First-principles data

According to DFT-r2SCAN, a vanadium dopant on a Rh site in cubic rhodium aluminide (RhAl) in Pm$\bar{3}$m (remark: not checked against measurements) has a dissolution energy of V with elemental bulk V and Rh as reference states of 1.83 eV.
According to RPBE on r2SCAN geometries, a Pd dopant on a Si site (Pd$_\text{Si}$) in tetragonal molybdenum disilicide (MoSi$_2$) in I4/mmm (Δμ$_i$ ≤ 0 and vacancy E$_f$ ≥ 0 as the only bounds on the rich limits, no limits from other compounds) (remark: not checked against measurements; may not be converged with the cell's size) has a dissolution energy of Pd from bulk Pd (Mo-rich) of 1.32 eV and a dissolution energy of Pd from bulk Pd (Si-rich) of 2.01 eV.
At the RPBE on r2SCAN geometries level, the Nb interstitial (Nb$_\text{i}$) in cubic titanium nitride (TiN) in Fm$\bar{3}$m (remark: not checked against measurements; it pushes an atom of Ti off its site) shows an E$_{sol}$(Nb) vs. bulk Nb of 9.66 eV.
According to PBEsol on r2SCAN geometries, an extra Zr atom in amorphous Ru70Ta30 (relaxed from the largest voids, mean over sites) (remark: not checked against measurements; a learned potential made the glass) has an incorporation energy with respect to bulk Zr of -0.51 eV and a solution energy at the saddle point of the lowest-barrier hop, relative to bulk Zr of 1.55 eV.
At the rev-vdW-DF2 on r2SCAN+rVV10 geometries level, one N2 molecule in amorphous Nb$_2$O$_5$ network (most favorable site in one cell, center to nearest glass atom 2.73 Å before insertion, shortest contact after insertion 2.66 Å for N–O) (remark: not checked against measurements; a learned potential made the glass) shows an E(host + dissolved gas) − E(host) − E(free gas) of 0.20 eV.
At the PBEsol on r2SCAN geometries level, the Ir interstitial (Ir$_\text{i}$) in cubic tungsten (W) in Pm$\bar{3}$n (remark: not checked against measurements) shows an E$_{sol}$(Ir) vs. bulk Ir of 6.90 eV.
At the HSE06 on r2SCAN geometries level, an additional rhodium atom in the amorphous GeS$_2$ matrix (q = +3, midgap Fermi level, mean over the most stable site in each supercell) (remark: not checked against measurements; a learned potential made the glass; the guest binds to a flaw of the glass in some cells; charge or spin leaves the guest in some cells; an electronic state is unsure; the glass settled further in some cells) shows a solution energy relative to an isolated Rh atom of -1.82 eV.
At the DFT-r2SCAN level, Be on Ta's site in Ta2AlC in P63/mmc (remark: not checked against measurements) shows a dissolution energy of Be with elemental bulk Be and Ta as reference states of 2.37 eV.
According to DFT-r2SCAN, Cl trapped at a vacancy of Ir in IrSi in Pnma (Cl next to 4 Si and 1 Ir, including the vacancy's formation, Cl taken from HCl with release of H2, removed Ir referred to the pure element) (remark: not checked against measurements) has a solution energy without ZPE correction of 4.25 eV and a ZPE-corrected solution energy of 4.25 eV.
At the PBEsol on r2SCAN geometries level, an additional molybdenum atom in the amorphous Ta$_3$N$_5$ matrix (q = +5, midgap Fermi level, mean over the most stable site in each supercell) (remark: not checked against measurements; a learned potential made the glass) shows an incorporation energy with respect to bulk Mo of -2.62 eV and a solution energy relative to an isolated Mo atom of -9.73 eV.
At the DFT-r2SCAN level, an additional platinum atom in the amorphous TaB$_2$ matrix (geometry-optimized from the largest cavities, site average) (remark: not checked against measurements; a learned potential made the glass) shows an incorporation energy with respect to bulk Pt of 0.48 eV.
According to rev-vdW-DF2 on r2SCAN+rVV10 geometries, one triplet O2 molecule in amorphous HfAl$_2$O$_5$ network (most favorable site in one cell, center to nearest glass atom 1.35 Å before insertion, shortest contact after insertion 2.11 Å for O–Al) (remark: not checked against measurements; a learned potential made the glass; bonds of the glass change; the search can miss sites where the gas takes an electron or reacts) has an E(host + dissolved gas) − E(host) − E(free gas) of 1.43 eV.
According to PBEsol on r2SCAN geometries, an added lanthanum atom in densified amorphous SiO$_2$ (q = +3, midgap Fermi level, mean over the most stable site in each supercell) (remark: not checked against measurements; the glass is a bond-switching model) has an incorporation energy with respect to bulk La of -0.61 eV and a solution energy relative to an isolated La atom of -5.36 eV.
According to r2SCAN+rVV10 on r2SCAN geometries, an additional molybdenum atom in the amorphous Zn$_2$SiO$_4$ matrix (q = +3, midgap Fermi level, mean over the most stable site in each supercell) (remark: not checked against measurements; a learned potential made the glass) has an incorporation energy with respect to bulk Mo of -0.50 eV.
According to DFT-r2SCAN, the V_Hf–C complex in cubic hafnium nitride (HfN) in Fm$\bar{3}$m (C-N coordination number 1, off-lattice host N, incl. vacancy formation, μ_C from diamond, μ_Hf from the pure element) (remark: not checked against measurements) has a solution energy without ZPE correction of 4.61 eV.
At the DFT-r2SCAN level, a Ga dopant on an Al site (Ga$_\text{Al}$) in cubic ruthenium aluminide (RuAl) in Pm$\bar{3}$m (Δμ$_i$ ≤ 0 and vacancy E$_f$ ≥ 0 as the only bounds on the rich limits, no limits from other compounds) (remark: not checked against measurements) shows a dissolution energy of Ga from bulk Ga (Ru-rich) of -0.70 eV and a dissolution energy of Ga from bulk Ga (Al-rich) of 0.72 eV.